crystal, system, theory, remark, result
amorphous InGaZnO4, "O atom (bonded to 1 In, 1 Ga and 1 Zn; 2.69 Å from the defect) at interstitial H (charge +1; as a hydroxyl; nearest metals Ga at 2.5 Å, Zn at 2.6 Å, Zn at 2.7 Å, In at 2.7 Å and Zn at 3.1 Å)", r²SCAN, such values missed their lab check; a learned potential made the glass, quadrupole coupling C_Q of ¹⁷O 5.17 MHz; field-gradient asymmetry η 0.44
amorphous oxide with a metal composition of In:Ga:Zn = 3:1:2, "O atom (bonded to 1 In, 1 Ga and 1 Zn; to 2 In and 1 Ga without the defect; 3.16 Å from the defect) at interstitial H (charge -1; as H on metal; nearest metals Ga at 1.6 Å, Zn at 2.1 Å, In at 3.1 Å, Zn at 3.2 Å and In at 3.3 Å)", HSE06 on r²SCAN geometries, such values missed their lab check; a learned potential made the glass; usually not the lowest form at this charge; includes a lasting rearrangement of the glass, quadrupole coupling C_Q of ¹⁷O -4.12 MHz
In2O3 with an amorphous structure, "O atom (neighbours In at 2.15 Å (which has 5 O), In at 2.16 Å (6 O), In at 2.31 Å (6 O), In at 2.37 Å (5 O); 2.53 Å from the defect) at interstitial H (charge -1; as H on metal; nearest metals In at 1.9 Å, In at 2.0 Å, In at 2.9 Å, In at 3.0 Å and In at 3.2 Å)", HSE06 on r²SCAN geometries, such values missed their lab check; a learned potential made the glass; usually not the lowest form at this charge, quadrupole coupling C_Q of ¹⁷O 3.38 MHz; field-gradient asymmetry η 0.28
amorphous oxide of In and Zn in the atomic ratio 1:3, "O atom (bonded to 2 In and 2 Zn; 3.57 Å from the defect) at interstitial H (charge +1; as a hydroxyl; nearest metals Zn at 2.5 Å, In at 2.6 Å, Zn at 2.6 Å, Zn at 2.6 Å and Zn at 2.6 Å)", LAK on r²SCAN geometries, "such values missed their lab check; a learned potential made the glass; the sign means little, as η is near 1", quadrupole coupling C_Q of ¹⁷O -1.50 MHz